DFT results

DFT (r2SCAN) run on Hf (P63/mmc, no. 194), Ni dissolved (remark: this method missed its lab check on differences between solutes) finished: equilibrium activation energy for diffusion by the vacancy mechanism, relative to its most stable site = 3.14 eV
optB86b-vdW on r²SCAN geometries run on Ag (Fm-3m), dissolved Rh (remark: the same calculation in r2SCAN missed its lab check on differences between solutes) finished: equilibrium activation energy for diffusion by the vacancy mechanism, relative to its most stable site = 2.20 eV